Q: What does PBE+D3(BJ) give for CdNTe3 [No. 12]?
A: The volume is 24.5 Å³/atom.

Q: What does GGA-PBE give for SrMgCl4 [No. 123]?
A: The hole mass (harmonic mean over directions) is 1.005 m_e.

Q: What does GGA-PBEsol give for SnSi3CGe3 [No. 8] (-1.5% biaxial strain in the (010) plane)?
A: The lattice constant a is 12.36 Å, the lattice constant b is 3.829 Å, the lattice constant c is 6.551 Å, the density is 4.702 g/cm³, the mean distance to the nearest neighbour is 2.185 Å and the shortest distance from Si to its first shell of neighbours is 1.880 Å.

Q: What does PBE+D3(BJ) give for ordered HgS0.5Se0.5 [No. 156] (+2.4% biaxial strain in the (0001) plane)?
A: The volume is 28.7 Å³/atom.